{"compound": "Cr(C6H5N3)(OH)(H2O)4²⁺ (aq)", "system": "octahedral, quartet, ligand bound by 1 ring N, protonated at ring N; ligand, in any protonation state: benzotriazole", "method": "ωB97M-V/SMD//B3LYP-D4 with no outer waters", "IAO charge on Cr [e]": 1.53, "intrinsic atomic orbital charge on the benzotriazole ligand [e]": 0.27, "⟨q_IAO⟩ of the H₂O ligands [e]": 0.18, "q_IAO(OH ligand) [e]": -0.53, "IAO charge on the most positive H [e]": 0.447, "integrated spin density on Cr": 2.91}
{"compound": "[CrF3(H2O)]- (solvent: water)", "system": "square planar, quintet", "method": "ωB97M-V/SMD//B3LYP-D4 with no outer waters", "IAO charge on Cr [e]": 1.25, "IAO atomic charge averaged over the F ligands [e]": -0.79, "total IAO partial charge of the H₂O ligand [e]": 0.12, "IAO charge on the most positive H [e]": 0.433, "integrated spin density on Cr": 3.88}
{"compound": "[Cr(OH)2(H2O)4]+ in water", "system": "spin-3/2 octahedral complex", "method": "ωB97M-V/SMD//B3LYP-D4 with no outer waters", "IAO charge on Cr [e]": 1.53, "mean IAO fragment charge per hydroxido ligand [e]": -0.58, "⟨q_IAO⟩ of the H₂O ligands [e]": 0.16, "IAO charge on the most positive H [e]": 0.440, "integrated spin density on Cr": 2.89}
{"compound": "[Cr(C2H4O7P2)(H2O)4]- (solvent: water)", "system": "octahedral, quartet, ligand bound by 2 phosphoryl O, protonated at alcohol O; ligand, in any protonation state: 1-hydroxyethane-1,1-diphosphonate", "method": "ωB97M-V/SMD//B3LYP-D4 with no outer waters", "IAO charge on Cr [e]": 1.52, "intrinsic atomic orbital charge on the 1-hydroxyethane-1,1-diphosphonate ligand [e]": -2.98, "⟨q_IAO⟩ of the H₂O ligands [e]": 0.12, "IAO charge on the most positive H [e]": 0.443, "integrated spin density on Cr": 2.91}
{"compound": "aqueous-phase [Cr(NH3)6]3+", "system": "spin-3/2 octahedral complex", "method": "ωB97M-V/SMD//B3LYP-D4 with no outer waters", "IAO charge on Cr [e]": 1.48, "IAO fragment charge averaged over the NH3 ligands [e]": 0.25, "IAO charge on the most positive H [e]": 0.349, "integrated spin density on Cr": 3.11}
{"compound": "[Cr(C2O4)(H2O)4]+ in water", "system": "octahedral, quartet, ligand bound by 2 carboxyl O; ligand, in any protonation state: oxalate", "method": "ωB97M-V/SMD//B3LYP-D4 with no outer waters", "IAO charge on Cr [e]": 1.56, "intrinsic atomic orbital charge on the oxalate ligand [e]": -1.34, "⟨q_IAO⟩ of the H₂O ligands [e]": 0.19, "IAO charge on the most positive H [e]": 0.451, "integrated spin density on Cr": 2.93}